According to DD-r2SCAN, the complex formed by a Ge-on-La substitution and a Ge-on-La substitution (Ge(La)–Ge(La)) in hexagonal La2O3 (in its lowest form at each charge) (remark: its two charges lie on unlike sites or axes; not checked against measurements) has a transition level (0/−2) above Ev of 4.15 eV, a rate of change with pressure of ET − EV for the (0/-2) level of 51 meV/GPa and a shift per unit pressure of the (0/-2) trap depth measured from the conduction band edge, EC − ET of -48 meV/GPa.
According to RPBE//r2SCAN+rVV10, the ligand transfer F* + TiCl4 → Cl* + TiFCl3, which hands Cl to a top Al atom (originally bonded to 3 O and 3 F; already with 1 Cl in place of as many F) on fluorinated (0001)-oriented alpha-phase Al2O3, fluorine areal density 15.3×10¹⁴ cm⁻² (1.37 nm² cell) (remark: not checked against measurements; a surface atom is also pulled from its site; the product has a lower form) has a reaction energy from the separated reactants to the separated products of 1.00 eV and an energy to desorb the gaseous product of -0.58 eV.
At the DFT-HSE06 level, Al on Hf's site near the interface of amorphous HfO2 on amorphous Al2O3 (1.1 Å into the amorphous HfO2 from interface 2, at a site bonded to 6 O) (remark: one site in one model) shows a net spin magnetic moment in charge state -1 of 0.00 Bohr magnetons, a d(Al–O), shortest bond of the Al atom, q = -1 of 1.842 Å and an atomic charge of Al in the intrinsic atomic orbital basis, charge state -1 of 1.22 e.
According to rev-vdW-DF2, the reaction 5 HfSi(s) + Si2Cl6(g) → 7/2 HfSi2(s) + 3/2 HfCl4(g) (remark: this method missed its lab check, putting depositions too far uphill) has a ΔEel for the reaction of -1.90 eV, a thermodynamic driving force as ΔG of reaction at 200 °C, each gas at 1 bar of -2.44 eV, a thermodynamic driving force as ΔG of reaction at 300 °C, each gas at 1 bar of -2.53 eV and a thermodynamic driving force as ΔG of reaction at 400 °C, each gas at 1 bar of -2.63 eV.